First-principles data

Q: What does PET-OMat-S (machine-learned potential) give for a molybdenum dopant on a titanium site in TiTa5 (P21/m, monoclinic) (sublattice concentration 1/4)?
A: The substitution energy is -0.51 eV.

Q: What does mBEEF give for a neutral vacancy on the selenium sublattice (next to 4 Sc) in MgYSc4Se8 (R3m, rhombohedral) (28-atom host supercell)?
A: The density of states within about 0.4 eV of the Fermi level is 0.616 states/eV per atom.